rock-salt lutetium monoselenide in Fm-3m, no. 225 | PBE | formation energy: -1.58 eV per atom
CoAuCu in P3m1, no. 156 | PBEsol | formation energy: 0.24 eV per atom